Li-In co-doped wurtzite ZnO with 8.33% Li and 8.33% In on the cation sites, cell and ions relaxed to zero stress, single Zn40Li4In4O48 SQS cell
functional: HSE06
remark: this method missed its lab check
theoretical band-gap energy (counting any defect levels): 2.15 eV

pristine (-111) facet of monoclinic-phase ZrO2, etch step PF3(g) → F (on 1 Zr) + PF2 (on 1 O and 2 Zr) (PF3 breaking its P-F bond), periodic slab with a lateral area of 1.33 nm²
functional: r²SCAN+rVV10
remark: the saddle covers only a later part of the step; charges from the smooth valence density
net charge of the gas-derived atoms at the transition state from Bader analysis: -0.06 e

gaseous SiF2(OH), name: difluoro(hydroxo)silicon
functional: ωB97X-D3(BJ)
centre-to-ligand Si–F distance: 1.590 angstrom
Si-O internuclear distance: 1.632 angstrom
θ_F-Si-F: 107 °
smallest F–Si–O bond angle: 106 °
widest F–Si–O angle: 111 °

a 5-layer stack of WS2 in AbA BcB AbA CaC AbA stacking, sites lettered from the bottom, anions in capitals
functional: optB86b-vdW
remark: not checked against measurements
unit-cell parameter frozen at the single-layer value: 3.168 angstrom
interlayer E_bind (per interface): 25.10 meV/Å^2
electrostatic potential step Δφ across the slab (vacuum above minus below): 0.4 mV
out-of-plane dipole moment per unit area P_2D (positive upward): 0.004 pC/m

a 5-atom Mo cluster on bare rutile TiO2(110), unreacted with the surface
functional: r²SCAN+rVV10
remark: this method missed its lab check; the program warned about an electronic state; depends on the slab's thickness; the flat form isn't level
energy of the heaped or upright form less the flat-lying form: -1.55 eV

H-covered Si(001)-2×1, band of the symmetric B-H stretch of BH2 bonded to two Si (one mode per cell) at the reacting site after the step BH3(g) + H* → BH2* + H2(g) (at a surface Si atom), 2.4 nm² cell
functional: PBEsol
remark: the product may have lower forms
bond length averaged over the stretching bonds: 1.215 angstrom

hexagonal 4H-NaNbO3, stress-free, space group Cc
functional: r²SCAN+rVV10
remark: not checked against measurements; functionals give different forms of the 4H hexagonal cell; the 4H hexagonal cell's phonons weren't tested
mean sodium–ligand distance: 2.370 angstrom
Na-site ECoN: 5.1
mean niobium–ligand distance: 1.944 angstrom
Nb-site ECoN: 5

transition state of the first step of aqueous silicon–nitrogen bond cleavage by H2F3⁻ in the silicon nitride model compound Si(NHSiH3)2(OH)–NHSiH3, 3 further explicit waters, etchant at 1 mol/L, associative path; at this point: Si-F forms
functional: B3LYP-D4/C-PCM
Si–N_LG distance (LG: leaving group): 1.848 angstrom
imaginary frequency (absolute value): 91 cm⁻¹
silicon–fluorine separation along the forming bond: 2.434 angstrom
angle between the incoming and leaving groups at the reaction center: 74 °

a vacancy of N at the 180° domain wall on (10-10) in wurtzite AlN, the zigzag inversion boundary IDB*, charge +3, one defect per 93 Å² of wall, wall moving held flat
functional: LDA on r²SCAN+rVV10 geometries
remark: not checked against measurements; uncorrected for its images' field, which can attract the wall
activation energy for the domain wall to step through the defect (easier direction): 1.977 eV
harder-direction activation barrier for a domain-wall step across the defect: 2.980 eV
maximum cumulative energy rise as the domain wall passes the defect, easier direction: 3.531 eV
overall activation energy for the domain wall to cross the defect, harder direction: 3.704 eV

reaction Al(hfac)(CH3)* → Al(hfac)* + CH3* on Ru(0001), hfac: hexafluoroacetylacetonate
functional: r²SCAN+rVV10//rev-vdW-DF2
remark: this method puts whole depositions too far uphill
ΔE_rxn (species adsorbed separately): 0.10 eV

dipolar dissociation (DD) channel e⁻ + ZrH3(SH) → [SH]⁻ + [ZrH3]⁺ + e⁻ (gas phase)
functional: ωB97M-V//ωB97X-D3(BJ)
remark: not checked against measurements
reaction threshold energy from thermochemistry at 0 K: 9.14 eV

O3W (No. 14), Ru-on-W substitution (Ru_{W})
functional: HSE06
r_min(Ru–O), charge state q = +2: 1.68 angstrom
displacement of Ru from the lattice site in charge state +2: 0.13 angstrom
r_min(Ru–O), charge state q = +1: 1.67 angstrom
displacement of Ru from the lattice site in charge state +1: 0.07 angstrom
r_min(Ru–O), charge state q = 0: 1.70 angstrom
displacement of Ru from the lattice site in charge state 0: 0.11 angstrom